First-principles data

- Mg2P2Se6 (R-3), at 300 K: r²SCAN+rVV10 median mean free path of heat-carrying phonons 54 nm, median group velocity of heat-carrying phonons 2.4 km/s, τ_median of heat-conducting phonons 18 ps
- γ2-Mn5Al8, absolute temperature 600 K: r2SCAN meta-GGA median mean free path of heat-carrying phonons 13 nm, median group velocity of heat-carrying phonons 3.7 km/s, τ_median of heat-conducting phonons 2.8 ps
- TlRaIO6 (No. 149), absolute temperature 600 K: r2SCAN meta-GGA median mean free path of heat-carrying phonons 7.2 nm, median group velocity of heat-carrying phonons 1.9 km/s, τ_median of heat-conducting phonons 3.9 ps
- orthorhombic CaTa2O6, absolute temperature 600 K: r2SCAN meta-GGA median mean free path of heat-carrying phonons 9.6 nm, median group velocity of heat-carrying phonons 2.9 km/s, τ_median of heat-conducting phonons 2.8 ps
- AgScSnS4 (Imma), at 300 K: r2SCAN meta-GGA median mean free path of heat-carrying phonons 53 nm, median group velocity of heat-carrying phonons 2.1 km/s, τ_median of heat-conducting phonons 18 ps
- Na4Mn2O5 (sodium manganese oxide) (No. 70), absolute temperature 600 K: r²SCAN+U median mean free path of heat-carrying phonons 12 nm, median group velocity of heat-carrying phonons 3.8 km/s, τ_median of heat-conducting phonons 2.7 ps
- ZnCoAl4O8 (zinc cobalt aluminum oxide) (No. 216), absolute temperature 600 K: r²SCAN+U median mean free path of heat-carrying phonons 38 nm, median group velocity of heat-carrying phonons 4.3 km/s, τ_median of heat-conducting phonons 6.9 ps
- HgCd2S3 (mercury cadmium sulfide) (No. 36), absolute temperature 300 K: r²SCAN+rVV10 median mean free path of heat-carrying phonons 11 nm, median group velocity of heat-carrying phonons 1.4 km/s, τ_median of heat-conducting phonons 10 ps
- YVO3 (yttrium vanadium oxide) (No. 185), absolute temperature 300 K: r²SCAN+U median mean free path of heat-carrying phonons 70 nm, median group velocity of heat-carrying phonons 3.8 km/s, τ_median of heat-conducting phonons 16 ps
- Sr2CdAs2 (strontium cadmium arsenide) (No. 36), absolute temperature 300 K: r²SCAN+rVV10 median mean free path of heat-carrying phonons 32 nm, median group velocity of heat-carrying phonons 2.0 km/s, τ_median of heat-conducting phonons 13 ps
- CuGa5S8 (copper gallium sulfide) (No. 111), absolute temperature 600 K: r2SCAN meta-GGA median mean free path of heat-carrying phonons 63 nm, median group velocity of heat-carrying phonons 2.6 km/s, τ_median of heat-conducting phonons 24 ps
- fcc Ni, absolute temperature 600 K: r2SCAN meta-GGA median mean free path of heat-carrying phonons 8.5 nm, median group velocity of heat-carrying phonons 2.7 km/s, τ_median of heat-conducting phonons 2.6 ps
- wolframite-type MnMoO4 (P2/c), at 600 K: r²SCAN+U median mean free path of heat-carrying phonons 4.3 nm, median group velocity of heat-carrying phonons 2.9 km/s, τ_median of heat-conducting phonons 1.5 ps
- MgSn2Se4 (C2/m), at 300 K: r²SCAN+rVV10 median mean free path of heat-carrying phonons 13 nm, median group velocity of heat-carrying phonons 1.7 km/s, τ_median of heat-conducting phonons 6.8 ps
- Ca2PtGaO6 (P21/c), at 600 K: r2SCAN meta-GGA median mean free path of heat-carrying phonons 17 nm, median group velocity of heat-carrying phonons 3.3 km/s, τ_median of heat-conducting phonons 4.1 ps
- Ba4RhSbO8 (No. 65), absolute temperature 300 K: r2SCAN meta-GGA median mean free path of heat-carrying phonons 36 nm, median group velocity of heat-carrying phonons 2.6 km/s, τ_median of heat-conducting phonons 12 ps
- BaCu2SnSe4 (Ama2), at 300 K: r²SCAN+rVV10 median mean free path of heat-carrying phonons 39 nm, median group velocity of heat-carrying phonons 1.9 km/s, τ_median of heat-conducting phonons 17 ps
- ilmenite-type CaSnO3, absolute temperature 600 K: r2SCAN meta-GGA median mean free path of heat-carrying phonons 31 nm, median group velocity of heat-carrying phonons 3.3 km/s, τ_median of heat-conducting phonons 8.2 ps
- Ni3Mo2O8(TeO3) (No. 12), absolute temperature 300 K: r²SCAN+U median mean free path of heat-carrying phonons 45 nm, median group velocity of heat-carrying phonons 2.8 km/s, τ_median of heat-conducting phonons 14 ps
- BaCaFeN2 (barium calcium iron nitride) (No. 12), absolute temperature 300 K: r2SCAN meta-GGA median mean free path of heat-carrying phonons 61 nm, median group velocity of heat-carrying phonons 2.3 km/s, τ_median of heat-conducting phonons 23 ps
- 6H-BaTcO3, absolute temperature 600 K: r2SCAN meta-GGA median mean free path of heat-carrying phonons 15 nm, median group velocity of heat-carrying phonons 3.0 km/s, τ_median of heat-conducting phonons 5.6 ps
- Ca3TeSe2 (No. 164), absolute temperature 600 K: r²SCAN+rVV10 median mean free path of heat-carrying phonons 16 nm, median group velocity of heat-carrying phonons 2.3 km/s, τ_median of heat-conducting phonons 6.6 ps
- ottemannite Sn2S3 (Pnma), at 300 K: r²SCAN+rVV10 median mean free path of heat-carrying phonons 14 nm, median group velocity of heat-carrying phonons 1.8 km/s, τ_median of heat-conducting phonons 8.8 ps
- HgZnSe2 (Pmn21), at 300 K: r²SCAN+rVV10 median mean free path of heat-carrying phonons 7.5 nm, median group velocity of heat-carrying phonons 1.5 km/s, τ_median of heat-conducting phonons 4.3 ps